Calculated properties

Calculations on Ru(0001) on PbWO4(101) (scheelite structure) with r2SCAN+rVV10 with HSE06 band edges yield an electron barrier of 1.66 eV.
With r2SCAN with HSE06 band edges, we obtain for a Ta$_{3}$Sn/AlGaN$_{2}$(0001) stack (remark: this method failed its lab check) an electron barrier of 0.76 eV and a hole barrier of 3.43 eV.
Calculations on the Pt$_{3}$Sn(111)/LaOCl(001) interface with r2SCAN+rVV10 with HSE06 band edges yield an electron barrier of 2.49 eV.
With r2SCAN with HSE06 band edges, we obtain for a TaSi$_{2}$/AlN(000$\bar{1}$) stack (remark: this method failed its lab check) an electron barrier of 1.64 eV and a hole barrier of 3.97 eV.
With r2SCAN+rVV10 with HSE06 band edges, we obtain for Fm-3m Co2FeAl(111) on C2/m As2Te3(100) (remark: this method failed a lab check: a barrier's change between two metals on one substrate) an electron barrier of 0.27 eV and a hole barrier of 0.39 eV.
With r2SCAN+rVV10 with HSE06 band edges, we obtain for P63/mcm Hf5Al3N(10-10) on Cc Cu2SnS3(010) (remark: this method failed a lab check: a barrier's change between two metals on one substrate) an electron barrier of -0.23 eV and a hole barrier of 0.83 eV.
With r2SCAN with HSE06 band edges, we obtain for a ZrPt$_{3}$/3C-SiC(100) stack (remark: this method failed its lab check) an electron barrier of 0.68 eV and a hole barrier of 1.54 eV.
With r2SCAN with HSE06 band edges, we obtain for a Cr$_{3}$Si/BP(001) stack (remark: this method failed a lab check: a barrier's change between two contacts on one III–V crystal; this method failed a lab check: a barrier's change between two nitrides or other such compounds on Si or Ge) an electron barrier of 1.02 eV and a hole barrier of 0.93 eV.
With r2SCAN with HSE06 band edges, we obtain for a ScNi$_{5}$/BeTe(001) stack (remark: this method failed its lab check) an electron barrier of 1.75 eV and a hole barrier of 0.65 eV.
Calculations on an IrSi/AlGaN$_{2}$(10$\bar{1}$0) stack with r2SCAN with HSE06 band edges (remark: this method failed its lab check) yield an electron barrier of 1.60 eV and a hole barrier of 2.58 eV.
With r2SCAN+rVV10 with HSE06 band edges, we obtain for a CoSi$_{2}$(111) contact to monolayer α-In$_{2}$Se$_{3}$ (tetrahedral In down) (remark: this method failed a lab check: a barrier's change between two contacts, against spectra) an electron barrier of 0.661 eV and a hole barrier of 0.877 eV.
Calculations on Pt(111) on Ca-ended CaSnO3(010) (orthorhombic perovskite structure) with r2SCAN+rVV10 with HSE06 band edges yield an electron barrier of 1.28 eV.